Simulation summary

DFT (r2SCAN) predicts that cubic PtBaSi(1 0 0) (P2_13, cubic) (Pt termination above Ba) has a surface energy per unit area of 1.05 J/m2.

DFT (r2SCAN) gives the (11-20) surface of Tl3PO4 (P63) (ending in Tl over Tl) a surface energy per unit area of 0.19 J/m2.

DFT (r2SCAN) gives the (10-12) surface of LuCuSi (P63/mmc) (ending in CuSi over 2 Lu) a surface energy per unit area of 1.42 J/m2.

DFT (r2SCAN) predicts that tetragonal Rh5Sc2P2(0 0 1) (P4/mmm, tetragonal) (half a plane of Sc termination above P) has a surface energy per unit area of 1.32 J/m2.

DFT (r2SCAN) gives monoclinic LaCa2SbO6(1 0 -1) (P2_1/c, monoclinic) (O termination above O, O and Ca2LaSb) a surface energy per unit area of 1.18 J/m2.

DFT (r2SCAN) gives hexagonal Al3RuZr2(10-11) (P6_3/mmc, hexagonal) (half a plane of Ru termination above 2 Al) a surface energy per unit area of 2.05 J/m2.

DFT (r2SCAN) gives tetragonal Pd8Co(1 0 0) (I4/mmm, tetragonal) (3 Pd termination above CoPd2) a surface energy per unit area of 1.84 J/m2.

DFT (r2SCAN) predicts that orthorhombic NiTaB2(1 0 0) (Pnma, orthorhombic) (half a plane of Ni termination above Ta) has a surface energy per unit area of 3.19 J/m2.

DFT (r2SCAN) predicts that the (110) surface of FeB2 (Pnma) (ending in B over FeB) has a surface energy per unit area of 2.97 J/m2.

r²SCAN+rVV10 predicts that the (010) surface of NaAu(CN3S2)2·3H2O (P-1) (ending in N over N and NH) has a surface energy per unit area of 0.16 J/m2.

DFT (r2SCAN) gives triclinic Zr3Gd4O12(1 -2 0) (P-1, triclinic) (O termination above O and 2 O) a surface energy per unit area of 1.04 J/m2.

DFT (r2SCAN) predicts that L21 InPt2Sc(1 1 0) (InPt2Sc termination above InPt2Sc) has a surface energy per unit area of 1.15 J/m2.

DFT (r2SCAN) gives the (10-11) surface of hcp Ru (P63/mmc) (ending in Ru over Ru) a surface energy per unit area of 3.16 J/m2.

DFT (r2SCAN) predicts that cubic Ta(1 0 0) (Im-3m, cubic) (Ta termination above Ta) has a surface energy per unit area of 2.67 J/m2. When Ta (Im-3m) is measured, the mean surface energy is 2.5 J/m² (at the melting point).

DFT (r2SCAN) gives the (110) surface of CuIrO4 (Cmmm) (ending in half a plane of Cu over O) a surface energy per unit area of 1.17 J/m2.

DFT (r2SCAN) predicts that the (001) surface of ZrRhGe (Pnma) (ending in Rh over Ge) has a surface energy per unit area of 2.08 J/m2.

DFT (r2SCAN) predicts that the (101) surface of TlCu2S2 (I4/mmm) (ending in S over Cu) has a surface energy per unit area of 0.42 J/m2.

r²SCAN+U predicts that trigonal PdNiZnF6(10-10) (P-31c, trigonal) (ZnF2 (out of ZnNiF4) termination above NiF2 (out of ZnNiF4) and Pd2F4) has a surface energy per unit area of 0.98 J/m2.

DFT (r2SCAN) predicts that orthorhombic Zn3Ca2Si(0 0 1) (Fmmm, orthorhombic) (half a plane of Ca termination above ZnSi) has a surface energy per unit area of 1.25 J/m2.

DFT (r2SCAN) predicts that the (110) surface of clinopyroxene ZnSiO3 (C2/c) (ending in O over Zn) has a surface energy per unit area of 0.95 J/m2.

DFT (r2SCAN) gives the (111) surface of SrCaCuSi3 (Fmmm) (ending in 2 Si over SrCa) a surface energy per unit area of 1.07 J/m2.

r²SCAN+U gives monoclinic FeSbO2F2(3 0 1) (C2/c, monoclinic) (FeSbO2F2 termination above FeSbO2F2) a surface energy per unit area of 0.92 J/m2.

DFT (r2SCAN) gives tetragonal HgPd5Se(0 0 1) (P4/mmm, tetragonal) (half a plane of Se termination above 2 Pd) a surface energy per unit area of 0.99 J/m2.

DFT (r2SCAN) predicts that benitoite-type BaSi4O9(11-22) (O termination above 2 O, SiO, O, O and Si) has a surface energy per unit area of 1.06 J/m2.

DFT (r2SCAN) predicts that trigonal YF3(0001) (P-3c1, trigonal) (3 F termination above F) has a surface energy per unit area of 0.63 J/m2.

DFT (r2SCAN) predicts that tetragonal Sn2AuPtSr(0 0 1) (P4/nmm, tetragonal) (half a plane of Au termination above Sn) has a surface energy per unit area of 0.86 J/m2.

DFT (r2SCAN) predicts that 6H-Ru2InBa3O9(0001) (half a plane of In termination above 3 O) has a surface energy per unit area of 0.97 J/m2.

DFT (r2SCAN) gives orthorhombic AuAg3F8(0 1 1) (C222, orthorhombic) (F termination above 3 F) a surface energy per unit area of 0.42 J/m2.

DFT (r2SCAN) predicts that the (110) surface of Ni2TiSn (Fm-3m) (ending in Ni2TiSn over Ni2TiSn) has a surface energy per unit area of 1.59 J/m2.

DFT (r2SCAN) gives the (110) surface of CsCl-type LaZn (Pm-3m) (ending in LaZn over LaZn) a surface energy per unit area of 0.83 J/m2.

r²SCAN+rVV10 predicts that trigonal Mg2CaSb2(10-12) (P-3m1, trigonal) (half a plane of Ca termination above Mg) has a surface energy per unit area of 0.74 J/m2.

r²SCAN+U predicts that the (01-12) surface of SrMn(CO3)2 (R-3) (ending in half a plane of O over C, O, half a plane of O and SrMn) has a surface energy per unit area of 0.58 J/m2.